{"formula": "SiH2I on Si-terminated CoSi2(111) pre-covered with 3.4 EtCp nm⁻²", "case": "1.49 nm² cell", "xc": "rev-vdW-DF2", "remark": "the layer rearranges into a higher form than its reference, and a lower one may exist; the layer has a lower arrangement that the search missed", "d(Si_ads–Co_surf), shortest [Å]": 2.19, "d_min(Si_ads-Si_surf) [Å]": 2.50, "d(H_ads–Si_surf), shortest [Å]": 1.69, "r_max(Si–H), adsorbate-internal bonds [Å]": 1.70, "adsorbate Si–I bond length [Å]": 2.54}